Calculated properties

According to r²SCAN, Hf2 Mn3 Si1 (R-3m) has an energy gain of the unstrained magnetic order over the lowest-energy collinear order of 0.0 meV per magnetic atom.